Calculated properties

[HSE06] wurtzite GaN in P63mc, Mn on Ga's site next to interstitial Be, charge +2, spin 2, about Cs symmetry, nucleus: Ga with 4 N at 1.92 to 1.95 Å, 3.24 Å from the atom with the most spin, mean of 2 alike (remark: the sign means little, as η is near 1): ⁶⁹Ga nuclear quadrupole coupling eQV_zz/h = 6.52 MHz, ηQ = 0.98